| crystal | space group | method | density [g/cm³] | energy above competing phases [meV/atom] | cohesive energy [eV/atom] | states at Fermi level [per eV per atom] |
|---|---|---|---|---|---|---|
| Au1 K1 La2 Te6 | P4/nmm | r2SCAN | 6.69 | 45 | 3.77 | 0.23 |